formula; system; theory; remark; segregation energy from a substitutional site in bulk Ru (negative if bound) (most stable site) [eV]
P at the Σ7 (0001) twist grain boundary in hcp Ru; one solute atom per 1.33 nm²; RPBE; the same calculation in r2SCAN missed its lab check; -1.07